{"compound": "orthorhombic HfTaNbC₃", "space_group": "Imm2, orthorhombic", "system": "(010) surface, d_slab = 6.7 Å", "method": "PBEsol", "E_vac − EF [eV]": 3.38}
{"compound": "monoclinic W₃Mo₂", "space_group": "C2/m, monoclinic", "system": "(100) surface, d_slab = 6.5 Å", "method": "r2SCAN", "E_vac − EF [eV]": 4.39}